1. fluorine-passivated wurtzite ZnO(10-10) with 11.9 fluorine atoms per nm², ligand transfer F* + PCl3 → Cl* + PFCl2, which hands Cl to a top Zn atom (originally bonded to 4 F and 1 O), simulation cell with a 1.34 nm² cross-section parallel to the surface: HSE06-D3(BJ)//r²SCAN+rVV10 (remark: r2SCAN+rVV10 missed its lab check on barriers; a higher saddle may lie on the way; the barrier may be largely the molecule's release from another site; the product has a lower form; the surface is metastable, as it has a lower form) overall activation barrier including product desorption (maximum energy increase from any state to a subsequent one) 0.67 eV
2. Si(100)-(2×1):H (one H per dimer atom), reaction Si-H* + SiH2(NMe2)2 → Si-SiH2(NMe2)* + HNMe2 (ligand exchange on a hydrogen-ended surface), calculated in a cell of 1.18 square nanometers: RPBE//r²SCAN+rVV10 (remark: not checked against measurements; a higher saddle may lie on the way; includes a rearrangement after desorption) overall E_a (max. rise from any state to a later state, incl. desorption) 1.30 eV
3. F diffusion into the stepped Ir(211) surface, 9.6 at./nm² of adsorbed F (7 per simulation cell), weakest-bound atom migrating from the shallower (≤ 2.15 Å) to the deeper (2.15–4.3 Å) subsurface region, most stable site in each, others as surface spectators: RPBE on rescaled rev-vdW-DF2 geometries (remark: not checked against measurements; metastable, as a structure with a displaced host atom lies over 1 eV lower; a lower minimum on the outer side makes the barrier from there higher; the saddle leads to a state with a displaced host atom) overall activation barrier E_a (not ZPE-corrected) 0.68 eV
4. GaF3(01-12) with a single extra GaF3 formula unit, ligand transfer F* + SiCl2(CH3)2 → Cl* + SiFCl(CH3)2, which hands Cl to the added Ga atom (originally bonded to 6 F), simulation cell with a 2.01 nm² cross-section parallel to the surface: RPBE//r²SCAN+rVV10 (remark: r2SCAN+rVV10 missed its lab check on barriers; a bond has opened before the start, over an unknown barrier; a higher saddle may lie on the way; a more strongly bound state lies off this path; includes a rearrangement after desorption; the barrier may be largely the molecule's release from another site) overall activation barrier including product desorption (maximum energy increase from any state to a subsequent one) 1.38 eV
5. (111)-oriented BaF2 surface, ligand transfer F* + BCl3 → Cl* + BFCl2, which hands Cl to a top Ba atom (originally bonded to 7 F), simulation cell with a 1.48 nm² cross-section parallel to the surface: r²SCAN+rVV10 (remark: this method missed its lab check on barriers; a lower path may exist; a more strongly bound state lies off this path; the saddle may be that of another motion) overall activation barrier including product desorption (maximum energy increase from any state to a subsequent one) 0.81 eV
6. GaN(0001), with three Cl for every four top Ga atoms, ligand transfer Cl* + H(Me2amd) → Me2amd* + HCl (Me2amd = N,N'-dimethylacetamidinate), which hands Me2amd to a top Ga atom (originally bonded to 3 N and 2 Cl), 1.05 nm² cell: rev-vdW-DF2//r²SCAN+rVV10 (remark: r2SCAN+rVV10 missed its lab check on barriers; a higher saddle may lie on the way; a lower path may exist; includes a rearrangement after desorption; the polar slab has an unscreened field; the saddle may be that of another motion) overall activation barrier including product desorption (maximum energy increase from any state to a subsequent one) 1.70 eV
7. inward diffusion of C at the Si-terminated MnP-type RhSi(011) surface, b < a < c, C coverage 1.3 nm⁻², from the lowest-energy adsorption site to the lowest-energy site at depth ≤ 2.15 Å: rev-vdW-DF2 (remark: not checked against measurements; a lower route may have been missed) overall activation barrier E_a (not ZPE-corrected) 1.53 eV, barrier zero-point correction ΔZPE -0.03 eV, pre-exponential factor at 300 °C 6.9e+12 s⁻¹
8. hydroxylated monoclinic ZrO2(-111), with 4.5 bridging OH per nm², reaction O-H* + (O)2Zr(NMe2)2* → (O)3Zr(NMe2)* + HNMe2 (later ligand exchange; following O-H* + Zr(NMe2)4 → O-Zr(NMe2)3* + HNMe2 and then O-H* + O-Zr(NMe2)3* → (O)2Zr(NMe2)2* + HNMe2; the grafted Zr is bonded to four O of the surface), 1.33 nm² cell: r²SCAN+rVV10 (remark: this method missed its lab check on barriers; may be largely strain; the path ends above the lowest product, and the step's own rise may be far lower) effective energy barrier including the desorption step (largest climb from any state to any later state) 1.79 eV
9. H out-diffusion at the Al-terminated γ-TiAl(110) surface, indices of the four-atom cell, the most weakly bound atom of an adsorbed layer of 10.2 H atoms/nm² (7 per cell), with the others left on the surface, from its most stable site up to 2.15 Å deep to that on the surface: RPBE on rescaled rev-vdW-DF2 geometries (remark: not checked against measurements) overall activation barrier E_a (not ZPE-corrected) 0.74 eV
10. inward diffusion of O at the Si-terminated ZrSi2(021) surface, axes c < a < b, the most weakly bound atom of an adsorbed layer of 9.8 O atoms/nm² (6 per cell), with the others left on the surface, from its most stable site on the surface to that up to 2.58 Å deep: RPBE on rescaled rev-vdW-DF2 geometries (remark: not checked against measurements; magnetic, but relaxed without spin) overall activation barrier E_a (not ZPE-corrected) 0.94 eV
11. (100)-oriented LiF surface, ligand transfer F* + Htfac → tfac* + HF (tfac = trifluoroacetylacetonate), which hands tfac to a top Li atom (originally bonded to 5 F), simulation cell with a 1.18 nm² cross-section parallel to the surface: rev-vdW-DF2//r²SCAN+rVV10 (remark: r2SCAN+rVV10 missed its lab check on barriers; a higher saddle may lie on the way; a lower path may exist; includes a rearrangement after desorption; the barrier may be largely the molecule's release from another site; the saddle may be that of another motion) overall activation barrier including product desorption (maximum energy increase from any state to a subsequent one) 1.85 eV
12. In2O3(111) (bixbyite, Ia-3, fluorinated surface, 3.4 F/nm²), ligand transfer F* + GaCl3 → Cl* + GaFCl2, which hands Cl to a top In atom (originally bonded to 3 O and 3 F), simulation cell with a 1.78 nm² cross-section parallel to the surface: rev-vdW-DF2//r²SCAN+rVV10 (remark: r2SCAN+rVV10 missed its lab check on barriers; a higher saddle may lie on the way; a more strongly bound state lies off this path; the reagent may bind far more strongly at the surface's O) overall activation barrier including product desorption (maximum energy increase from any state to a subsequent one) 1.82 eV